According to r2SCAN+rVV10 on r2SCAN geometries, one impact of a neutral 25 eV Kr atom on bare Si(100), with buckled dimers (p(2×2)) (incident along the normal, on a line that passes 1.79 Å from Si at the top and 0.84 Å from Si 1.4 Å below the top, slab at 0 K) (remark: not checked against measurements; not converged with the k-mesh; one trajectory, not a mean) has an E(relaxed slab) + E(departed species at rest) − E(initial slab) − E(free projectile) of 2.09 eV.